## Nb4MoSi3C8 (P3m1)
r²SCAN results
volume per atom: 13 A^3/atom